At the r2SCAN level, a single N-for-O substitution in an amorphous InGaZnO4 model obtained by cooling at 270 K ps⁻¹ (parent site O, CN = 3: Zn (1.93 Å), In (2.06 Å), In (2.13 Å)) (remark: a learned potential made the glass; not checked against measurements, and a related check on crystals missed; one site in one model; includes a lasting rearrangement of the glass) shows a (+1/-1) transition level above the valence band of 1.08 eV. According to transition-state theory on HSE06-D3(BJ)//r2SCAN+rVV10, the reaction O-Sn(NMe2)3* + NH3 → O-Sn(NH2)(NMe2)2* + HNMe2 (co-reactant's ligand exchange; following O-H* + Sn(NMe2)4 → O-Sn(NMe2)3* + HNMe2; the grafted Sn is bonded to one O of the surface) on α-cristobalite SiO2(101) with 4.9 single silanols per nm² (1.63 nm² cell) (remark: r2SCAN+rVV10 missed its lab check on barriers; the products lie above the transition state) has a log10(k/s⁻¹) from the adsorbed state at 300 °C of 7.5 and a log10(k/s⁻¹) from the adsorbed state at 400 °C of 8.1.